formula; space group; functional; remark; net magnetic moment μ [μB per atom]
rutile NiF2; #136; r²SCAN; not the ground state; 0.67